Calculated properties

| compound | case | theory | result |
|---|---|---|---|
| the intermediate in the aqueous cleavage of the Si-N bond of SiF3-N(CH3)2 (a cluster model of SiCN) by acid hydrolysis with H3O⁺ | 3 further explicit waters, etchant at 1 mol/L, associative path; at this point: adduct | ωB97M-V/SMD//B3LYP-D4 | Wiberg bond order (WBO) of the silicon–nitrogen bond to the leaving group 0.45; IAO partial charge of the central Si 2.01 e; IAO atomic charge on the departing N atom -0.49 e; Wiberg bond order of the new Si–O bond 0.69 |
| third intermediate along the aqueous, H3PO4-aided hydrolysis pathway of silicon nitride, modeled as Si-N bond cleavage in the Si(NHSiH3)(NH2)2-NH2 cluster | 3 further explicit waters, etchant at 1 mol/L, associative path; at this point: adduct | ωB97M-V/SMD//B3LYP-D4 | Wiberg bond order (WBO) of the silicon–nitrogen bond to the leaving group 0.46; IAO partial charge of the central Si 1.74 e; IAO atomic charge on the departing N atom -0.77 e; Wiberg bond order of the new Si–O bond 0.70 |
| transition state no. 3 for nucleophilic F⁻ cleavage of the Si-N bond in the silicon nitride cluster model Si(NH2)3-NH2, in water | 4 further explicit waters, etchant at 1 mol/L, associative path; at this point: Si-N breaks | ωB97M-V/SMD//B3LYP-D4 | Wiberg bond order (WBO) of the silicon–nitrogen bond to the leaving group 0.13; IAO partial charge of the central Si 1.82 e; IAO atomic charge on the departing N atom -0.84 e |
| third activated complex formed as the H2PO4⁻ ion breaks the Si–N bond of Si(NH2)(OH)2-NH2 (a cluster mimicking silicon nitride) in aqueous solution | 3 further explicit waters, etchant at 1 mol/L, associative path; at this point: Si-N breaks | ωB97M-V/SMD//B3LYP-D4 | Wiberg bond order (WBO) of the silicon–nitrogen bond to the leaving group 0.13; IAO partial charge of the central Si 1.87 e; IAO atomic charge on the departing N atom -0.84 e |
| TS2 for NH3-assisted Si–N hydrolysis of Si(NHSiH3)2(NH2)-NHSiH3 (Si3N4 cluster model) in water | 3 further explicit waters, etchant at 1 mol/L, associative path; at this point: H transfer | ωB97M-V/SMD//B3LYP-D4 | Wiberg bond order (WBO) of the silicon–nitrogen bond to the leaving group 0.67; IAO partial charge of the central Si 1.69 e; IAO atomic charge on the departing N atom -1.16 e |
| transition state 2 of the aqueous H3O⁺ acid hydrolysis cleaving Si-N in SiF3-NHBH2, a cluster representing SiBN | 3 further explicit waters, etchant at 1 mol/L, associative path; at this point: Si-O forms | ωB97M-V/SMD//B3LYP-D4 | Wiberg bond order (WBO) of the silicon–nitrogen bond to the leaving group 0.69; IAO partial charge of the central Si 2.00 e; IAO atomic charge on the departing N atom -0.97 e; WBI of the forming Si–O bond 0.05 |
| second transition state in the aqueous cleavage of the Si-N bond of SiCl(OH)2-NHSiH3 (a cluster model of nitride with leftover Cl) by H2PO4⁻ | 3 further explicit waters, etchant at 1 mol/L, associative path; at this point: H transfer | ωB97M-V/SMD//B3LYP-D4 | Wiberg bond order (WBO) of the silicon–nitrogen bond to the leaving group 0.62; IAO partial charge of the central Si 1.75 e; IAO atomic charge on the departing N atom -1.08 e |
| first intermediate in the aqueous cleavage of the Si-N bond of Si(NHSiH3)(NH2)2-NH2 (a cluster model of silicon nitride) by two HF | 3 further explicit waters, etchant at 1 mol/L, its parts already together, associative path; at this point: adduct | ωB97M-V/SMD//B3LYP-D4 | Wiberg bond order (WBO) of the silicon–nitrogen bond to the leaving group 0.42; IAO partial charge of the central Si 1.77 e; IAO atomic charge on the departing N atom -0.78 e; Wiberg bond order of the new Si–F bond 0.47 |
| fifth transition state in the aqueous cleavage of the Si-N bond of SiF2-NH in the ring SiF2NH(SiH2NH)3 (a cluster model of silicon nitride) by HF | 3 further explicit waters, etchant at 1 mol/L, associative path; at this point: Si-N breaks | ωB97M-V/SMD//B3LYP-D4 | Wiberg bond order (WBO) of the silicon–nitrogen bond to the leaving group 0.04; IAO partial charge of the central Si 1.99 e; IAO atomic charge on the departing N atom -1.03 e |
| aqueous SiF3-N(CH3)2 | before any attack on the bond shown by the dash | ωB97M-V/SMD//B3LYP-D4 | Wiberg bond order (WBO) of the silicon–nitrogen bond to the leaving group 0.86; IAO partial charge of the central Si 2.07 e; IAO atomic charge on the departing N atom -0.74 e; E(HOMO) -9.391 eV; LUMO energy (may be a diffuse state) 0.840 eV |
| intermediate of H2PO4⁻-mediated Si-N bond scission in Si(OH)3-NHSi(OH)3 (silicon nitride cluster model) in aqueous solution | 3 further explicit waters, etchant at 1 mol/L, associative path; at this point: adduct | ωB97M-V/SMD//B3LYP-D4 | Wiberg bond order (WBO) of the silicon–nitrogen bond to the leaving group 0.38; IAO partial charge of the central Si 1.85 e; IAO atomic charge on the departing N atom -0.97 e |
| second intermediate in the aqueous cleavage of the Si-N bond of Si(OSiH3)3-NHSiH3 (a cluster model of silicon oxynitride) by HO2⁻ (keeping its O-O bond) | 3 further explicit waters, etchant at 1 mol/L, associative path; at this point: adduct | ωB97M-V/SMD//B3LYP-D4 | Wiberg bond order (WBO) of the silicon–nitrogen bond to the leaving group 0.44; IAO partial charge of the central Si 1.81 e; IAO atomic charge on the departing N atom -0.95 e |
| second saddle point on the pathway for aqueous-phase Si–N cleavage by HF in a Si(OH)3–NH2 cluster representing silicon nitride | no further explicit waters, etchant at 1 mol/L, associative path; at this point: Si-N breaks | ωB97M-V/SMD//B3LYP-D4 | Wiberg bond order (WBO) of the silicon–nitrogen bond to the leaving group 0.11; IAO partial charge of the central Si 1.99 e; IAO atomic charge on the departing N atom -0.85 e |
| first TS of aqueous Si–N bond scission in the silicon nitride cluster model Si(NH2)3–NH2 by the F⁻ anion | 2 further explicit waters, etchant at 1 mol/L, associative path; at this point: Si-F forms | ωB97M-V/SMD//B3LYP-D4 | Wiberg bond order (WBO) of the silicon–nitrogen bond to the leaving group 0.78; IAO partial charge of the central Si 1.72 e; IAO atomic charge on the departing N atom -1.05 e; WBI of the forming Si–F bond 0.18 |
| the second transition state in the aqueous cleavage of the Si-N bond of Si(NHSiH3)(NH2)2-NH2 (a cluster model of silicon nitride) by water (helped by NH3) | 3 further explicit waters, etchant at 1 mol/L, associative path; at this point: H transfer | ωB97M-V/SMD//B3LYP-D4 | Wiberg bond order (WBO) of the silicon–nitrogen bond to the leaving group 0.60; IAO partial charge of the central Si 1.71 e; IAO atomic charge on the departing N atom -0.99 e |
| the fourth intermediate in the aqueous cleavage of the Si-N bond of Si(NH2)2(OH)-NHSiH3 (a cluster model of silicon nitride) by acid hydrolysis with H3O⁺ | 4 further explicit waters, etchant at 1 mol/L, associative path; at this point: adduct | ωB97M-V/SMD//B3LYP-D4 | Wiberg bond order (WBO) of the silicon–nitrogen bond to the leaving group 0.64; IAO partial charge of the central Si 1.76 e; IAO atomic charge on the departing N atom -1.16 e |